First-principles data

HSE06 predicts that a Si dangling bond back-bonded to three Si atoms near the HfO2/Si(001) interface (0.7 Å into the Si from interface 2, the lower (001) face of Si against HfO2, total charge 0, reaction: Si• + H2O → Si-OH + H) (remark: one path at one site in one model; the molecule starts bonded to another atom; the released atom ends up bonded, not free; an end point may not be fully relaxed; not checked against measurements) has an energy change from the isolated neutral dangling bond and gaseous H2O to the initial state of -0.55 eV.

HSE06 predicts that a silicon dangling bond back-bonded to three nitrogen atoms near the interface of Si3N4 on polar Al0.25Ga0.75N faces (1.0 Å into the amorphous Si3N4 from interface 2, the N face, (000-1), of Al0.25Ga0.75N against Si3N4, total charge 0, reaction: Si• + H2O → Si-OH + H) (remark: one path at one site in one model; the released atom ends up bonded, not free; not checked against measurements) has an energy change from the isolated neutral dangling bond and gaseous H2O to the initial state of 0.01 eV, a ΔETS vs. DB⁰ + H2O(g) of 1.22 eV and an energy of the final state with respect to the neutral dangling bond plus free H2O of 0.43 eV.

HISS gives a near-interface Si dangling bond backed by three C, Al2O3 on 4H-SiC(0001) (0.8 Å into the 4H-SiC from interface 1, the Si face, (0001), of 4H-SiC against Al2O3, total charge 0, reaction: Si• + H2O → Si-OH + H) (remark: one path at one site in one model; an end point may not be fully relaxed; not checked against measurements) an energy change from the isolated neutral dangling bond and gaseous H2O to the initial state of 0.01 eV.

HISS predicts that a near-interface Si dangling bond with one Si–Si and two Si–O back bonds in a stack of SiO2 on Si0.75Ge0.25(110) coherently strained to Si (1.4 Å into the amorphous SiO2 from interface 1, total charge 0, reaction: Si• + H2O → Si-OH + H) (remark: one path at one site in one model; the released atom ends up bonded, not free; an end point may not be fully relaxed; the path dips below its start; not checked against measurements) has an energy change from the isolated neutral dangling bond and gaseous H2O to the initial state of -0.16 eV.

r2SCAN+rVV10 predicts that a near-interface Si dangling-bond defect backed by one N and two C at nitrided SiO2 on 4H-SiC(11-20) (0.6 Å into the 4H-SiC from interface 1, total charge 0, reaction: Si• + H2O → Si-OH + H) (remark: one path at one site in one model; an end point may not be fully relaxed; not checked against measurements) has an energy change from the isolated neutral dangling bond and gaseous H2O to the initial state of -0.20 eV.

r2SCAN gives a Si dangling bond (back-bonded to two Ge and one O) near the HfO2/SiO2/Si0.75Ge0.25(001) interface with Si0.75Ge0.25 strained to Si (0.4 Å into the Si0.75Ge0.25 from interface 4, the lower (001) face of Si0.75Ge0.25 against SiO2, total charge 0, reaction: Si• + H2O → Si-OH + H) (remark: one path at one site in one model; the released atom ends up bonded, not free; not checked against measurements) an energy change from the isolated neutral dangling bond and gaseous H2O to the initial state of -1.37 eV and a ΔETS vs. DB⁰ + H2O(g) of 0.40 eV.

HSE06 predicts that a near-interface Ge dangling bond with two O and one Ge back-bonds at GeO2 on Ge(001) (model 2) (1.1 Å into the amorphous GeO2 from interface 1, total charge 0, reaction: Ge• + H2O → Ge-OH + H) (remark: one path at one site in one model; the released atom ends up bonded, not free; an end point may not be fully relaxed; may include a change elsewhere in the stack; the path dips below its start; not checked against measurements) has an energy change from the isolated neutral dangling bond and gaseous H2O to the initial state of 0.08 eV.

LC-ωPBE gives the Si DB (back-bond neighbors: 1 Ge, 1 O, 1 Si) near the SiO2/strained Si0.5Ge0.5(001) interface (in-plane lattice constant of Si) (0.7 Å into the Si0.5Ge0.5 from interface 2, total charge 0, reaction: Si• + H2O → Si-OH + H) (remark: one path at one site in one model; the released atom ends up bonded, not free; not checked against measurements) an energy change from the isolated neutral dangling bond and gaseous H2O to the initial state of 0.99 eV, a ΔETS vs. DB⁰ + H2O(g) of 1.10 eV and an energy of the final state with respect to the neutral dangling bond plus free H2O of 0.17 eV.